Crystal, Space group, Case, Theory, Remark, Result
β-Si₃N₄(0001) surface with 6.0 NH₂ and 6.0 NH groups per nm², -, "C atom (in C5CrO5; bonded to O and Cr; one of 5 alike) of the adsorbed product of the step Cr(CO)6 → Cr(CO)5* + CO, coverage 0.67 per nm²", r2SCAN ΔSCF on r2SCAN+rVV10 geometries, "its lab check passed, but had no case like this; the product may have lower forms; less sure, as electrons probably drifted into a level that the hole pulls down", "E_B(C 1s) (adsorbate-free surface E_vac = 0, calibrated to one experimental line) 290.85 eV"
adsorbed SiF₃ on Co/Si-terminated CoSi₂(110), -, -, rev-vdW-DF2, this method missed its lab check, "formation energy relative to HF(g), SiH₄(g) and H₂(g) -4.61 eV"
"indium gallium oxide (amorphous, 2 In per 1 Ga)", -, "In atom (bonded to 6 O; 2.66 Å from the defect) at interstitial H (charge +1; as a hydroxyl; nearest metals Ga at 2.2 Å, Ga at 2.5 Å, In at 2.7 Å, In at 2.8 Å and Ga at 2.8 Å)", r2SCAN, "not checked against measurements; a learned potential made the glass; without the cell's charged background, about 0.2 eV higher per unit of positive charge; with the core hole its sign may differ", initial-state contribution to the In 1s binding energy shift from the average over In atoms in the defect-free film -0.15 eV; initial-state chemical shift of the In 1s XPS binding energy from the same atom's defect-free value 0.33 eV
H interstitial in an amorphous In-La mixed oxide (In:La = 5:1 by moles of metal), -, -, HSE06, "a learned potential made the glass; not checked against measurements; leaves out levels buried in the valence band; some of its traps are shallow in r2SCAN, and may ionise in a larger cell", "standard deviation of the filled Kohn-Sham defect-level position over sites, q = -1, as OH beside two trapped electrons 0.32 eV"
silicon carbide, "F4̄3m, cubic", "Si-site S at the (111) ISF, charge 0, relative to its site in the bulk", PBEsol on rescaled r2SCAN geometries (VASP), not checked against measurements; a lower structure may be missing, "relative energy of the site with local hexagonal stacking 0.3 Å from the fault midplane on the cation-face side 0.103 eV; site energy at 2.2 Å from the fault center toward the anion face (hexagonal stacking) 0.185 eV; E_site (cubic stacking, 4.7 Å from the fault midplane toward the anion face) 0.062 eV"
Al(CH₃)₂Cl* dissociation to Al(CH₃)Cl* and CH₃* on Al–Ir-terminated IrAl(110) with an adlayer of 3.9 Al atoms nm⁻², -, 1.02 nm² cell, optB88-vdW//rev-vdW-DF2, the same calculation in rev-vdW-DF2 missed its lab check on clean surfaces' barriers; the saddle is mainly another motion than the bond's breaking; further bonds break past the saddle, E_TS − E(gas-phase reactant) -1.18 eV
"gallium zinc oxide (amorphous, 1 Ga per 2 Zn)", -, "O atom (neighbours Ga at 1.81 Å (which has 4 O), Ga at 1.83 Å (4 O), Zn at 2.01 Å (4 O)), defect-free, quenched sample 3, 1 eV broadening, energy scale calibrated to ZnO's measured peak", r2SCAN with a full core hole, not checked against measurements; a learned potential made the glass, cross-section at the top of the only O K-edge NEXAFS peak 1.15 Mb
"SiO₂ on InGaZnO₄ (both amorphous, model 2)", -, In atom (bonded to 6 O at 2.11 to 2.48 Å; 3.6 Å from the defect's centre; 0.3 Å into the amorphous InGaZnO4 from the interface) at an O vacancy with added H (charge +3; 0.6 Å into the amorphous InGaZnO4 from the interface) in a stack, PBEsol ΔSCF on HSE06 geometries, atoms' shifts narrowly missed their lab check; one small model of the interface; includes a wider rearrangement of the stack; atoms move off their sites; the passivant doesn't stay bonded at the defect; a final state kept from drawing electrons into an empty level, "XPS binding-energy shift of In 3d from the same atom's defect-free value 1.09 eV; In 3d core-level shift in the initial-state approximation, with respect to the same atom in the absence of the defect 1.23 eV; final-state contribution to the In 3d core-level shift relative to the same atom without the defect -0.14 eV"
hexagonal lanthanum oxide, -, "N at the O position neighboring Si at the La position, charge +1, spin 1/2, on the O site with 6 La at a mean 2.73 Å, about Cs symmetry, nucleus: N with 5 La at 2.41 to 2.75 Å, part of the defect and with the most spin", r2SCAN on HSE06 geometries, this charge is never the stable one; in a test radical the isotropic part was over 25% off the all-electron value, isotropic hyperfine parameter A_iso of ¹⁴N 41.3 MHz; ¹⁴N dipolar HFCC A_dip (A∥ = A_iso + 2A_dip) 37.3 MHz
bare (111)-oriented platinum surface, -, "ordered monolayer of the carboxylic acid C11H5F17O2 (R-COOH → RCOO* + ½ H2, R = 1H,1H,2H,2H-perfluorodecyl), 3 molecules per nm², 1 per cell", rev-vdW-DF2, this kind of calculation missed its lab check; such tilts were far too large, tilt angle of the tails relative to the surface normal 47 deg
reaction N2H4* → 2 NH2* on Ru(10-15) precovered with 1.2 chd per nm², -, "1.69 nm² cell, chd: 1,3-cyclohexadiene", RPBE//rev-vdW-DF2, the clean surface's cell may differ in width, "TS energy shift, covered minus clean surface, gas-referenced 0.31 eV"
"Hf₀.₅Zr₀.₅O₂:(Sr,W) in the polar Pca2₁ phase, on 6.25% and 6.25% of cation sites respectively", -, "stress-free, one quasi-random Hf14Zr14Sr2W2O64 cell, uniform polarization reversal through the tetragonal structure", LDA, not checked against measurements, "polarization reversal barrier 27.9 meV per formula unit; ΔE between final and initial polarization states, E_final − E_initial, with dopants kept on their original sites -12.2 meV per formula unit; c-axis spontaneous polarization, half the polarization change on switching 54.1 μC/cm²"
hafnium silicate, "I4₁/amd, tetragonal", "Ti at the Hf position neighboring Y at the Hf position, charge 0, spin 1/2, about C1 symmetry, nucleus: Ti with 8 O at 1.96 to 2.57 Å, part of the defect, 2.18 Å from the atom with the most spin", HSE06, transition-metal guests' couplings missed their lab check, ⁴⁷Ti isotropic hyperfine coupling constant 4.08 MHz; dipolar hyperfine constant T for ⁴⁷Ti (A∥ = a_iso + 2T) 0.17 MHz
subsurface interstitial H under the Pd(111) surface, -, "the most weakly bound atom of an adsorbed layer of 15.1 H atoms/nm² (9 per cell), with the others left on the surface, most stable site 2.15 to 4.3 Å deep", RPBE on rescaled rev-vdW-DF2 geometries, the same calculation in rev-vdW-DF2 missed its lab check on pure metals, E_rel with respect to H_ads 0.33 eV
gaseous Te(NH2)(NEt2), -, name: amido(diethylamido)tellurium, ωB97M-V//ωB97X-D3(BJ), -, weight of Te-centered 5p orbitals in the relaxed anion's excess-electron orbital 50 %; weight of N-centered 2p orbitals in the relaxed anion's excess-electron orbital 37 %; proportion of the added electron's orbital lying outside the occupied shells of the free atoms at the optimized anion geometry 4 %; root-mean-square (RMS) radius of the orbital occupied by the extra electron in the geometry-optimized anion 2.2 Å
single argon atom on a pristine suspended single-layer 1H-WSe₂ membrane, -, at the transition state for passing through, rev-vdW-DF2 on r2SCAN+rVV10 geometries, bonds of the sheet break open; new bonds form within the sheet, total spin magnetic moment 2 μB
rhodium aluminide, "Pm3̄m, cubic", "Si at the Rh position, rich limits set by the pure elements or spontaneous vacancies, ignoring other compounds", optB86b-vdW on r2SCAN geometries, not checked against measurements, "solution energy of Si under Rh-rich conditions, relative to bulk Si 3.38 eV; solution energy of Si under Al-rich conditions, relative to bulk Si 1.64 eV"
aqueous cleavage of the Al-O bond of Al(OH)2(H2O)-OSi(OH)3 (a cluster model of a silicate of Al) by acetic acid, -, "3 further explicit waters, etchant at 1 mol/L, a path on which the metal first binds the new group", PBE0-D3(BJ)/SMD//B3LYP-D4, "this method missed its lab check; in ωB97M-V/SMD it lies below a neighboring minimum, so is no barrier from that side; includes the metal's uptake of water; the metal may hold too few waters; forms with a further bridge, which can be much lower, were left out", "TS2 free energy referenced to the free reactants (H-transfer step, T = 25 °C) -6.0 kJ/mol"
gaseous Mo(SiBrCl2)Br3, -, -, ωB97X-D3(BJ), -, μ 2.08 D
zinc-blende indium phosphide, "F4̄3m, cubic", "Auᵢ diffusion, path: the lowest for long-range travel, charge +1", r2SCAN, -, diffusion barrier 0.67 eV
germanium vacancy (V_Ge) in the vicinity of the Ge(001)-SiO₂ interface, -, "0.8 Å into the Ge from interface 1, at a site bonded to 2 Ge + 2 O, Fermi level at the VBM of Ge, against Ge", HISS, one site in one model; a nearby site is lower; a lower state of another sort isn't counted; includes a wider rearrangement of the stack; not converged with the cell's size; not checked against measurements, formation energy (q = -2) 4.13 eV
β-Ga2O3, C2/m, "Ge on Ga's site next to interstitial O, charge +1, at a 6-fold site of Ga and a 3-fold site of O, C1 symmetry, atom: the defect's O, with 1 O and 1 Ge as neighbours", r2SCAN, -, "highest local vibrational mode (LVM) frequency with only this atom allowed to move 810 cm-1; ν̃_E (intermediate-stiffness axis, all other atoms fixed) 529 cm-1; lowest principal Einstein frequency of the atom with the rest of the lattice held fixed 225 cm-1"
"Ir(111), with a quarter layer of O in fcc hollows (2×2)", -, "I atom (in I3Ti; bonded to Ti) of reacted TiI4 (split into I3Ti (on Ir and O) and I (on Ir)), coverage 0.98 per nm²", r2SCAN ΔSCF on r2SCAN+rVV10 geometries, "its lab check passed, but had no case like this; other products may be lower", "binding energy of the I 3d5/2 photoemission line (zero at the Fermi level, calibrated using one measured line) 618.41 eV"
"unsupported monoclinic θ-Al₂O₃(001) film (C2/m, 4 cation layers)", -, "indexed on a 11.8 × 2.9 × 5.6 Å cell, bare", r2SCAN+rVV10, the same calculation in HSE06 missed its lab check; it may have no barrier to the lower form; only metastable; the k-mesh can miss a band edge, bulk-referenced ionization potential on the side with the higher vacuum level 9.89 eV; ionisation potential from the bulk valence band maximum at the lower-vacuum-level face 7.52 eV
cubic indium oxide, -, "C interstitial, charge +4, no free-carrier scattering", r2SCAN + T-matrix and Boltzmann transport, this method missed its lab check on dopants that give free carriers; the defect's scattering is probably a little low, phonon thermal conductivity at 300 K and a defect density of 1 × 10¹⁷ cm⁻³ 13.4 W/m·K; lattice thermal conductivity (LTC) with 1 × 10^18 defects/cm^3 at T = 300 K 13.3 W/m·K; lattice thermal conductivity (LTC) with 1 × 10^19 defects/cm^3 at T = 300 K 12.4 W/m·K; lattice contribution to the thermal conductivity at 300 K with 1 × 10²⁰ defects per cm³ 8.67 W/m·K
gaseous PdH(hfac), -, name: (hexafluoroacetylacetonato)hydridopalladium, ωB97X-D3(BJ), -, palladium–hydrogen distance (centre to ligand) 1.504 Å; length of the shortest bond between central Pd and ligand O 2.009 Å; maximum centre-to-ligand Pd–O distance 2.106 Å; smallest H–Pd–O valence angle 86 deg; widest angle at palladium between Pd–H and Pd–O bonds 180 deg; O–Pd–O interatomic angle 94 deg
"P21/c ZrO₂ with 3.12% of the cations replaced by Be, charge-balanced by O vacancies at 1.56% site concentration", -, "clamped to the polar phase's (111) plane at 0% biaxial strain, in its own lowest orientation, one quasi-random Zr31BeO63 cell", PBEsol, not checked against measurements; the monoclinic phase is strongly distorted, energy above the polar Pca2_1 film 24.1 meV per formula unit
"bare WC(0001), ending in W", -, "ordered monolayer of the thiol C6H6S (R-SH → RS* + ½ H2, R = phenyl)", rev-vdW-DF2, "this kind of calculation missed its lab check; at one density or more, a ring has leant over, and binds through its carbons", "surface coverage that minimizes the energy per molecule (out of 3.42, 3.9 and 4.55) 3.90 molecules/nm²"
reaction Al(CH3CH(CH2)CH3)(CH3O)* → Al(CH3CH(CH2)CH3)* + CH3O* on Al-terminated D023-ZrAl3(110), -, -, optB88-vdW//rev-vdW-DF2, the same calculation in rev-vdW-DF2 missed its lab check, reaction barrier measured from the adsorbed reactant 0.65 eV
"indium gallium oxide (amorphous, 3 In per 1 Ga)", -, "In atom (bonded to 6 O at 2.09 to 2.22 Å), defect-free, quenched sample 7", r2SCAN, "such values missed their lab check, which had only other elements; a learned potential made the glass", C_Q (e²qQ/h) of ¹¹⁵In 159 MHz; electric field gradient asymmetry parameter 0.67
(001) TiO₂/SnO₂ SL (anatase), -, "2 and 1 cation planes in turn, stress-free, space group I41/amd, the ideal anatase cell's axes a ≤ b", PBEsol, the same calculation in PBEsol on the r2SCAN+rVV10 structure missed its lab check, high-frequency dielectric constant along a 5.86; ε_∞ (E ∥ b) 5.86; cc component of the high-frequency dielectric tensor ε_∞ 5.46
"aqueous conversion of [Bi(C4H3O6)(H2O)3] (roughly octahedral, singlet, ligand bound by 1 alcohol O and 2 carboxyl O, protonated at alcohol O) to [Bi(C4H3O6)(H2O)2] (square pyramidal, singlet, ligand bound by 1 alcohol O and 2 carboxyl O, protonated at alcohol O)", -, "balanced by liquid water; ligand, in any protonation state: L-tartrate", r2SCAN-D4/SMD//B3LYP-D4 with no outer waters, not checked against measurements, "standard Gibbs energy change (ΔG°, 25 °C) -3.1 kJ/mol"